* Si(100)-(2×1) with every dimer capped by one OH and one H, the OH groups aligned on one side of the row, surface Si atom (bonded to H and 2 Si, and to C of the adsorbate; 1.4 Å below the adsorbate-free surface's top heavy atom) beside reacted C2H4 (inserted into a surface Si-Si bond), adsorbed at a surface density of 0.85 × 10¹⁴ per cm²: r2SCAN ΔSCF on r2SCAN+rVV10 geometries (remark: other products may be lower) EB(Si 2p3/2) (adsorbate-free surface E_vac = 0, calibrated to one experimental line) 103.98 eV, Si 2p3/2 binding energy shift relative to the substrate peak 0.41 eV, initial-state contribution to the Si 2p3/2 core-level shift relative to the substrate peak -0.10 eV, final-state relaxation term in BE(Si 2p3/2) − BE(substrate Si 2p3/2) 0.51 eV